crystal	symmetry	method	result
AgRuO3	Pmmm, No. 47	r²SCAN	reflectance trough wavelength 400 nm; reflectivity at the bottom of the spectral dip 28 %
SrCu8P4	I4/m, No. 87	r²SCAN	incompressibility 101 GPa
CaLa4Y3Te8	R-3m, No. 166	r2SCAN+rVV10	CIELAB lightness 48; CIELAB red-green coordinate a* 21; colour coordinate b* 7; CIE 1976 a,b chroma 22
La4Rh3Cu	Pmm2, No. 25	r²SCAN	C44 31.9 GPa; C55 11.9 GPa; C66 16.6 GPa
K2EuI4	Pbam, No. 55	r2SCAN+rVV10	modulus of the Eu atomic spin moment with SO coupling 6.91 Bohr magnetons; total spin moment M_spin with spin–orbit coupling (SOC) 6.98 μB per formula unit
BaRh2P4	I4/mmm	r²SCAN	volume-specific absorption cross-section σ_abs/V of a small sphere in H₂O (400–700 nm) 20 μm²/μm³; volume-specific absorption cross-section σ_abs/V of a small sphere in H₂O (700–1350 nm) 8.3 μm²/μm³
Sc2Sb	I4/mmm, No. 139	r²SCAN	logarithmic volume derivative of the magnetic moment 4.17; bulk modulus B 67.5 GPa
La6IrIn3	Pnnm, No. 58	r²SCAN	E_form -0.56 eV/atom
NbNi4Al	C2/m, No. 12	r²SCAN	calculated electronic band gap 0.00 eV
Ag4PbP10	R3m, No. 160	r²SCAN	ΔE_hull 0.0 meV per atom; cohesive energy 3.28 eV/atom; calculated density 4.95 g/cm³; SOC-corrected formation energy -0.064 eV/atom
Cu6AgGa	P-6m2, No. 187	r²SCAN	ε″ (interband, 3 eV) 7.8; ε″ (interband, 5 eV) 5.7
La2Ni4InSb3	P-4m2	r²SCAN	reflectance trough wavelength 720 nm; reflectivity at the bottom of the spectral dip 42 %